Calculated properties

InPtHfLi in #216 by PET-OMAD-S (machine-learned potential) -> ΔEf -0.73 eV atom⁻¹